Co3Cu3Al2 (Amm2) (+1.5% (001) biaxial strain, out-of-plane dimension fixed) was studied in GGA-PBEsol, where its net magnetization equals 0.32 μ_B/atom.
MnPd5Si (P4/mmm) (+1.2% biaxial strain in the (001) plane) was studied in GGA-PBEsol, where its net magnetization equals 0.57 μ_B/atom.